When a free-standing (001) film of 6 cation layers cut from polar orthorhombic (Pca21) ZrO2 (polar axis c, 1×2 cell, with 2 × (OH⁻ added on the positive face and H⁺ added on the negative face), doped with 1 Ca for Zr and 1 O vacancy per 53 Å² cell, dopants in the outermost cation layer at the polarization's positive face) is calculated with r2SCAN+rVV10 (remark: not checked against measurements; the doped film is only metastable), the mean effective coordination number of Ca is 5.0, the mean bond length of Ca is 2.386 Å, the mean Bader charge of Ca is 1.64 e, the shortest distance from Ca to O vacancy is 2.18 Å and the mean change in the bond vectors far from the dopants is 0.02 Å.